1. 3C-silicon carbide(110), film thickness: 6.2 Å, termination: H: HSE06@PBE computed energy band gap 3.45 eV; vs experiment: bulk SiC (3C, F-43m): band gap = 2.2 eV (298 K)